Simulation summary

Crystal; experiment; Method; Frequency of the q = 0 transverse optical mode [cm⁻¹]
rock-salt LiI; zone-centre TO phonon 141.6 cm⁻¹ (300 K); RPBE; 79.3